Compound & Case & Method & Remark & Intensity-weighted harmonic frequency ΣI_iω_i/ΣI_i [1/cm] \\
\hline
β-Si$_3$N$_4$(0001) with 6.0 OH/nm² and 6.0 NH/nm² & band of the antisymmetric N-C stretch of CH3 bonded to N (3 modes per cell) at the reacting site after the step O-H* + Hf(NMe2)4 → O-Hf(NMe2)3* + HNMe2, A$_{cell}$ = 1.5 nm² & r2SCAN+rVV10 & such values missed their lab check in r2SCAN+rVV10; the product may have lower forms & 1178 \\